Crystal	Symmetry	System	Theory	Remark	Result
Hf2IrGe	P21/m, no. 11	-	r²SCAN	-	Vzz(Ir) 5.11 ×10²¹ V/m²; EFG asymmetry parameter η at the Ir site 0.00; abs(CQ) for Ir 101 MHz; frequency of the uppermost Ir NQR line 50.4 MHz
K2TiHF7	P21/m, no. 11	conduction electrons	HSE06 + spin-orbit coupling	The electrons are so heavy that they may hop rather than move in bands, which the calculation assumes	highest power factor normalised by the relaxation time at 300 K 1.7 ×10¹⁰ W/(m K² s)
Hf2Nb2Au	I4/mmm, no. 139	Mössbauer signal from 197Au nuclei	r²SCAN	-	quadrupolar splitting for Au -2.38 mm/s; Vzz(Au) -22.4 ×10²¹ V/m²; EFG asymmetry parameter η at the Au site 0.00
TiTaNb	P3m1, no. 156	-	r²SCAN	-	universal anisotropy index A^U 0.22
sodium tetrafluoroaurate	I4/mcm, no. 140	Mössbauer signal from 197Au nuclei	r²SCAN	-	quadrupolar splitting for Au -2.50 mm/s; Vzz(Au) -23.6 ×10²¹ V/m²; EFG asymmetry parameter η at the Au site 0.03
Ti6NbIn5	Cmmm, no. 65	-	r²SCAN	-	TCW -21 K
YWB4	Pbam	B vacancy, site 4h at 0.21 0.81 0.5	HSE	further charges may be stable	E(+/0) - E_VBM 0.15 eV; E_CBM - E(+/0) 0.27 eV
amorphous SrTiO3	-	interstitial Al, mean over sites	HSE	this method missed its lab check; a learned potential made the glass; only 3 of 6 sites gave a value	vertical (Franck–Condon) +2 → +3 transition level above the VBM 1.68 eV; vertical defect level below Ec, charge state +2 to +3 3.13 eV
BaRuB	P4/nmm	-	r²SCAN+rVV10	-	convex hull distance ΔE_hull 0.0 meV per atom; cohesive energy 5.36 eV per atom; N(EF) 0.54 per eV per atom; γ_band 3.78 mJ/(mol K²); density 5.47 g/cc
V12FeAl3	Pmmm, no. 47	-	r²SCAN + spin-orbit coupling	-	magnetic anisotropy constant K 0.025 MJ/m³; magnetocrystalline anisotropy (MCA) 0.033 meV per magnetic atom
VPd9Ga2	P4/mmm, no. 123	-	r²SCAN + spin-orbit coupling	-	μ_orb of V (spins ∥ c) 0.014 μB; vanadium orbital moment m_orb for S ∥ a 0.012 μB
Ba2Sc2O5	P4/mmm, no. 123	-	r²SCAN + spin-orbit coupling	-	intrinsic a-axis conductivity normalised by the relaxation time τ at 900 K 6e-05 ×10¹⁸ per Ω m s; ratio of c-axis electrical conductivity to relaxation time at 900 K without doping 3e-05 ×10¹⁸ per Ω m s
rhombohedral indium monoselenide	-	-	r²SCAN+rVV10 and r²SCAN	-	polaron-renormalised hole mass 0.30 m_e
Y5Sc4Ir4	I4/m, no. 87	-	r²SCAN	-	Vzz(Ir) -21.8 ×10²¹ V/m²; EFG asymmetry parameter η at the Ir site 0.75
La8IrAu2C	P-1	-	r²SCAN	-	abs(CQ) for Au 178 MHz; frequency of the uppermost Au NQR line 95.8 MHz
CsLiTe2	I-42d, no. 122	-	r²SCAN+rVV10	-	convex hull distance ΔE_hull 83 meV per atom
NbRhPdAu	I-4m2, no. 119	-	r²SCAN	-	abs(CQ) for Au 181 MHz; frequency of the uppermost Au NQR line 90.7 MHz
Y2Ru3Pt	R-3m, no. 166	-	r²SCAN	-	EFG asymmetry parameter η at the Ru site 0.65
K3NaOs2O9	P63/mmc, no. 194	Mössbauer signal from 189Os nuclei	r²SCAN	-	electric quadrupole interaction parameter eQV_zz for osmium -8.61 mm/s; Vzz(Os) -12.1 ×10²¹ V/m²; EFG asymmetry parameter η at the Os site 0.97
PtP2S6	R3	-	r²SCAN+rVV10	-	one-dimensional rms displacement of Pt atoms at 298 K 0.083 Å; one-dimensional rms displacement of P atoms at 298 K 0.090 Å; one-dimensional rms displacement of S atoms at 298 K 0.105 Å
Zn2AuGaTe4	I-42m, no. 121	-	r²SCAN+rVV10	-	Vzz(Au) 1.95 ×10²¹ V/m²; EFG asymmetry parameter η at the Au site 0.00; abs(CQ) for Au 25.8 MHz; frequency of the uppermost Au NQR line 12.9 MHz
amorphous Nb2O5	-	Co on Nb's site, mean over sites	r²SCAN	the same calculation in HSE06 failed its lab check; a learned potential made the glass	E(2−/3−) - E_VBM 1.98 eV; E(3−/4−) - E_VBM 3.29 eV
SrLaTi2O6	Pc, no. 7	-	r²SCAN+U shifted to the HSE06 gap	-	589 nm absorption coefficient due to k-conserving transitions 6.8 per μm
ScSnSe3	Cmc21, no. 36	conduction electrons	HSE06 + spin-orbit coupling	-	Seebeck coefficient α for a doping density of 1e+21/cm³ at 300 K 4 μV K⁻¹